Simulation summary

| formula | symmetry | functional | ΔE (vs. P21/m phase) [meV per atom] |
|---|---|---|---|
| AlSBr | P3m1 | RPA@r²SCAN | -2.17 |